{"compound": "LiAuC₂", "space_group": "No. 187", "system": "(112̄0) face, slab thickness = 16.9 Å", "method": "LDA", "ionization energy [eV]": 6.19}
{"compound": "YGaO₃", "space_group": "No. 15", "system": "neutral Ga antisite on the Y site (Ga_{Y}) (site 1 of 2), supercell size: 40 atoms, reference: pure elements", "method": "r²SCAN+D3(BJ)", "defect formation energy [eV]": 4.93}